Simulation summary

Crystal & Symmetry & Method & Remark & Result \\
\hline
Y2MoNbSi2 & P-4m2 & OFR2 & doubtful & formation energy -0.66 eV/atom \\
monoclinic SrCa₃Ge₂O₈ & Pm & rigid-ion Morse (force field) & - & bulk modulus 141 GPa \\